Computed values

zinc-blende boron phosphide, Re_B defect
functional: DD-RSH-CAM
shortest Re–P separation, defect charge +1: 2.17 angstrom
off-center distance of the Re dopant, charge state +1: 0.12 angstrom
shortest Re–P separation, defect charge 0: 2.17 angstrom
off-center distance of the Re dopant, charge state 0: 0.03 angstrom